Simulation summary

rev-vdW-DF2//r²SCAN+rVV10 gives a rearranged form of bare monoclinic ZrO2(001), after replacing 11.2 O per nm² by 2 F each (1.07 nm² cell) (remark: a rebuilt layer, which a real surface needn't reach) a change in vacuum level on surface modification, aligned to the potential in the slab interior of -0.22 eV.